DFT-r2SCAN gives an N dangling bond (backed by two Si and one Al) with Se in place of the N near the interface of Si3N4 on the polar faces of Al0.25Ga0.75N (1.1 Å into the amorphous Si3N4 from interface 1, the metal face, (0001), of Al0.25Ga0.75N against Si3N4) (remark: one site in one model; one charge is only metastable; the same calculation in HSE06 missed its lab check) an E(+1/0) − E<sub>V</sub>, with E<sub>V</sub> of Al<sub>0.25</sub>Ga<sub>0.75</sub>N of 0.55 eV. transition-state theory with Eckart tunneling on ωB97M-V//ωB97X-D3(BJ) predicts that the gas-phase protolysis MoO2Cl2 + CH3CH(CH3)OH → MoO2(CH3CH(CH3)O)Cl + HCl (remark: this method missed its lab check on rates) has a log10 k<sub>HPL</sub> at 100 °C (k in cm³/molecule/s) of -18.2, a log10 k<sub>HPL</sub> at 200 °C (k in cm³/molecule/s) of -17.6, a log10 k<sub>HPL</sub> at 300 °C (k in cm³/molecule/s) of -17.2 and a log10 k<sub>HPL</sub> at 400 °C (k in cm³/molecule/s) of -17.0. ωB97M-V/SMD//B3LYP-D4 gives the aqueous cleavage of the Si-O bond of Si(OH)2F-OSiH3 (a cluster model of SiO2) by HF (3 further explicit waters, etchant at 1 mol/L, associative path) (remark: this method missed its lab check; the change with temperature is unreliable) an activation free energy at 80 °C (largest rise from the reactants or any earlier minimum) of 51.7 kJ mol⁻¹ and a base-10 logarithm of the per-bond Eyring rate in s⁻¹ at 80 °C and an etchant concentration of 1 mol L⁻¹ of 5.2. HSE06 ΔSCF on r2SCAN+rVV10 geometries gives an N atom (in C6H18N3Sn; bonded to 2 C and Sn) of reacted Sn(NMe2)4 (split into C6H18N3Sn (on Si) and C2H6N (on Si)) on clean (100) surface of silicon with p(2×2) ordering of buckled dimers (adsorbed at an areal density of 0.85/nm²) (remark: not checked against measurements; other products may be lower) a N 1s binding energy shift with respect to N bound to 2 C and one Sn in gas-phase TDMASn of -0.34 eV. optB88-vdW//rev-vdW-DF2 predicts that the reaction Ru(Me-amd)* + H* → Ru* + HMe-amd* on Ru/Si-terminated CsCl-type RuSi(110) (HMe-amd: N,N'-dimethylacetamidine, Me-amd: N,N'-dimethylacetamidinate) (remark: this method puts whole depositions too far uphill) has a reaction energy with each species adsorbed separately of 0.57 eV. B2GP-PLYP-D3(BJ)//ωB97X-D3(BJ) predicts that the gas-phase dissociation HiPr-amd → CH3CHNC(CH3)NHCH(CH3)2 + CH3 (parent molecule: N,N'-diisopropylacetamidine) (remark: not checked against measurements) has an energy required to break the bond at T = 0 K of 3.14 eV. RPBE//rev-vdW-DF2 gives CH4 adsorbed on Rh(111) precovered with 6.0 CH3 per nm² (1.01 nm² cell) (remark: the same calculation in rev-vdW-DF2 missed its lab check on clean surfaces; the search may have missed a lower arrangement of the layer) a chemisorption or physisorption energy (negative if bound) of 0.21 eV and a change in adsorption energy relative to the clean surface (positive = weaker binding) of 0.10 eV. LAK + Landauer transport predicts that the Cu(001)/Ir(001) interface between fcc Cu and fcc Ir (listed from the bottom up, coherent, strained by up to 3.8%, close-packed rows parallel) (remark: the same calculation in r2SCAN missed its lab check; an idealized interface) has an area-normalized resistance of 0.655 fΩ m², an average electron reflection coefficient, incident from the bottom Cu of 31.7 %, an average probability that an electron coming from the upper Ir is reflected of 65.6 % and a Landauer conductance per unit cross-sectional area of 0.7422 ×10¹⁵ S/m². ωB97M-V//ωB97X-D3(BJ) gives the gas-phase dissociative ionization e⁻ + COCl2 → CCl2⁺ + O + 2 e⁻ (remark: not checked against measurements) a thermochemical threshold E<sub>th</sub>(0 K) of 16.34 eV. DFT-r2SCAN predicts that a single F-for-O substitution in an amorphous InGaZnO<sub>4</sub> model obtained by cooling at 270 K ps⁻¹ (relative to half a molecule each of F<sub>2</sub> and O<sub>2</sub>, electron chemical potential at the CBM, O site with original nearest neighbours Ga at 1.90, 2.04 Å and In at 2.12, 2.30 Å) (remark: a learned potential made the glass; not checked against measurements; one site in one model) has a defect formation energy E^f[X^q] for q = +1 of -1.00 eV. r2SCAN on HSE06 geometries predicts that a substitutional nitrogen impurity at the oxygen site in beta-Ga<sub>2</sub>O<sub>3</sub> (charge +2, spin 1/2, on the O site with 3 Ga at a mean 1.91 Å, about C1 symmetry, nucleus: O with 3 Ga at 1.82 to 1.94 Å, 2.84 Å from the atom with the most spin) (remark: in a test radical the isotropic part was over 25% off the all-electron value) has a ¹⁷O isotropic hyperfine coupling constant of -6.83 MHz and an anisotropic part b of the ¹⁷O hyperfine interaction (A∥ = a<sub>iso</sub> + 2b) of -3.86 MHz. harmonic transition-state theory on r2SCAN+rVV10//rev-vdW-DF2 gives the bond scission NH<sub>3</sub>(a) → NH<sub>2</sub>(a) + H(a) on Mo(110) with an ethylbenzene adlayer of 1.1 molecules/nm² (1.75 nm² cell, PhEt: ethylbenzene) (remark: the same calculation in rev-vdW-DF2 missed its lab check on clean surfaces' barriers; any barrier to entering the layer is left out) a log10 of the probability of reaction per impinging gas molecule at 300 °C, provided the layer does not block it of -0.1.